Computed values

Within DD-r²SCANH with spin-orbit coupling, CuGaSi<sub>2</sub>As<sub>4</sub> [I-4, no. 82] is found to have an excess of the least direct gap over the band gap by DD-r2SCANH of 0.19 eV.
Within DD-r²SCANH with spin-orbit coupling, K<sub>4</sub>HgP<sub>2</sub> [R-3m, no. 166] is found to have an excess of the least direct gap over the band gap by DD-r2SCANH of 0.05 eV.